Computed values

Mn2Rh3Pt4 [C2/m]
functional: DFT (r2SCAN)
volume: 14.5 Å³ per atom

Rb3TlCu2F9 [P-3m1]
functional: DFT (r2SCAN)
volume: 15.4 Å³ per atom

Ba2PdIn3 [Cm]
functional: DFT (r2SCAN)
volume: 31.0 Å³ per atom

VNiB2 [Pnma]
functional: DFT (r2SCAN)
volume: 8.6 Å³ per atom

HfAg2 [I4/mmm]
functional: DFT (r2SCAN)
volume: 18.4 Å³ per atom

NaSrPaO4 [Imma]
functional: DFT (r2SCAN)
volume: 18.5 Å³ per atom

Fe3Pt4Ga [Pmmm]
functional: DFT (r2SCAN)
volume: 14.1 Å³ per atom

Rb4Ac3ScS8 [R-3m]
functional: r2SCAN+rVV10
volume: 30.4 Å³ per atom

BaGd2Cl8 [C2/m]
functional: r2SCAN+rVV10
volume: 24.8 Å³ per atom

RhPtZn4Si2 [P-6m2]
functional: DFT (r2SCAN)
volume: 14.7 Å³ per atom

Sc2Ni3Ge [R-3m]
functional: DFT (r2SCAN)
volume: 14.1 Å³ per atom

Hf2Ni2SnGe [Pm]
functional: DFT (r2SCAN)
volume: 17.6 Å³ per atom

CaCd3I8 [R-3m]
functional: r2SCAN+rVV10
volume: 37.1 Å³ per atom

Sr4Fe3RuO12 [P4/mmm]
functional: r2SCAN+U
volume: 11.8 Å³ per atom

ScTiCu [P4/nmm]
functional: DFT (r2SCAN)
volume: 17.4 Å³ per atom

LiPbNpBr6 [P-31c]
functional: r2SCAN+rVV10
volume: 32.0 Å³ per atom

NaAmBO3 [C2/m]
functional: DFT (r2SCAN)
volume: 12.2 Å³ per atom

Sc6Si2SbSe3 [C2/m]
functional: DFT (r2SCAN)
volume: 21.5 Å³ per atom

Ca2MnGa3 [P63/mmc]
functional: DFT (r2SCAN)
volume: 20.1 Å³ per atom

Y4BiPTe2 [P2/m]
functional: r2SCAN+rVV10
volume: 28.0 Å³ per atom

CaAg10Al2 [Fmmm]
functional: DFT (r2SCAN)
volume: 18.4 Å³ per atom

K2Co3F8 [C2/m]
functional: r2SCAN+U
volume: 15.4 Å³ per atom

MnPd5In2 [Fmmm]
functional: DFT (r2SCAN)
volume: 16.1 Å³ per atom

Cu2Ag4Au5 [Pbam]
functional: DFT (r2SCAN)
volume: 16.5 Å³ per atom